{"formula": "CsBaPtAu", "sg": "F-43m, cubic", "xc": "r²SCAN", "formation energy per atom [eV/atom]": -0.42}
{"formula": "NiPdO2", "sg": "R-3m, rhombohedral", "xc": "PBEsol", "formation energy per atom [eV/atom]": -0.73}
{"formula": "PrW2B6", "sg": "Immm, orthorhombic", "xc": "PBE", "formation energy per atom [eV/atom]": -0.41}
{"formula": "Nb3Si", "sg": "I-42m", "xc": "r²SCAN", "formation energy per atom [eV/atom]": -0.45}
{"formula": "Pd3Au2", "sg": "C2/m, monoclinic", "xc": "r2SCAN+rVV10", "formation energy per atom [eV/atom]": -0.08}
{"formula": "antiperovskite rubidium auride oxide", "sg": "Pm-3m, cubic", "xc": "PBE", "formation energy per atom [eV/atom]": -0.68}
{"formula": "LuIrGa2", "sg": "Cmcm", "xc": "r²SCAN", "formation energy per atom [eV/atom]": -0.81}
{"formula": "beta-nickel hydride", "xc": "PBEsol", "formation energy per atom [eV/atom]": -0.14, "measured": "formation enthalpy = -4.4 kJ/mol, or -0.0228 eV/atom"}
{"formula": "LiBiSCl2", "sg": "Cmcm, orthorhombic", "xc": "r²SCAN", "formation energy per atom [eV/atom]": -1.25}
{"formula": "KCu2NbS4", "sg": "P-42m, tetragonal", "xc": "HSEsol", "formation energy per atom [eV/atom]": -0.94}
{"formula": "ScFeH7", "sg": "R3m, rhombohedral", "xc": "r²SCAN", "formation energy per atom [eV/atom]": -0.22}
{"formula": "cesium strontium fluoride", "sg": "Pm-3m, cubic", "xc": "r2SCAN0", "formation energy per atom [eV/atom]": -3.73}
{"formula": "CrWF6", "sg": "R3, rhombohedral", "xc": "r2SCAN+U", "formation energy per atom [eV/atom]": -2.67}
{"formula": "LiRe2O6", "sg": "Immm, orthorhombic", "xc": "r²SCAN", "formation energy per atom [eV/atom]": -1.82}
{"formula": "Sr2SiO3(CO3)", "sg": "P2_1, monoclinic", "xc": "r²SCAN", "formation energy per atom [eV/atom]": -2.82}
{"formula": "Cs2Sc2Sn3O10", "sg": "C2/m, monoclinic", "xc": "r²SCAN", "formation energy per atom [eV/atom]": -2.41}